First-principles data

Q: What does SevenNet-l3i5 (machine-learned potential) give for the (010) surface of La3NiSi3 [Imm2] (6.5 Å film)?
A: The surface energy is 1.1 J/m2.

Task: estimate the HISS result for a (11-20)-oriented surface of AlBAs2 [R3m, rhombohedral] (9.2 Å thick layer) (remark: doubtful: it includes the strain energy of another functional's geometry).
Answer: surface energy 0.7 J/m2

Q: What does DFT (PBEsol) give for a (100)-oriented surface of Ga3Al2N2P3 [I-4m2, tetragonal] (5.4 Å thick layer) (remark: doubtful: the cells may differ in a second way, such as a distortion that only some of them made, so their differences needn't come from the stated change)?
A: The surface energy is 1.0 J/m2.

Q: What does r²SCAN+SOC give for a (100)-oriented surface of LaTaGe [P4/nmm, tetragonal] (8.1 Å thick layer) (remark: doubtful: it includes the strain energy of another functional's geometry)?
A: The surface energy is 1.5 J/m2.

Q: What does r2SCAN meta-GGA give for a (110)-oriented surface of LaSO [Cmce, orthorhombic] (8.0 Å thick layer)?
A: The surface energy is 1.0 J/m2.

Q: What does MACE-MPA-0 (machine-learned potential) give for a (11-20)-oriented surface of Hf2ZrC2N [P3m1, trigonal] (4.9 Å thick layer)?
A: The surface energy is 3.1 J/m2.

Q: What does DFT-LDA give for a (110)-oriented surface of Co5GaAl4 [P4/mmm, tetragonal] (8.0 Å thick layer) (remark: doubtful: it includes the strain energy of another functional's geometry)?
A: The surface energy is 2.4 J/m2.

Q: What does r²SCAN+D3(BJ)-ATM give for the (001) surface of Zr2O [P42/mnm] (9.8 Å film)?
A: The surface energy is 2.1 J/m2.

Q: What does DFT-LDA give for a (10-10)-oriented surface of PdNi2 [P-3m1, trigonal] (9.0 Å thick layer) (remark: doubtful: it includes the strain energy of another functional's geometry)?
A: The surface energy is 2.5 J/m2.

Task: estimate the HSE06 hybrid DFT result for a (001)-oriented surface of TaNb2O6 [P42/mnm, tetragonal] (17.5 Å thick layer) (remark: doubtful: it includes the strain energy of another functional's geometry).
Answer: surface energy 1.2 J/m2

Task: estimate the PET-MAD-S 1.6 (machine-learned potential) result for a (111)-oriented surface of Pd6Zn2B [Fm-3m, cubic] (4.6 Å thick layer).
Answer: surface energy 1.4 J/m2

Task: estimate the BLYP result for a (110)-oriented surface of Ca3Al2Ge4 [C2/m, monoclinic] (11.5 Å thick layer) (remark: doubtful: it includes the strain energy of another functional's geometry).
Answer: surface energy 0.6 J/m2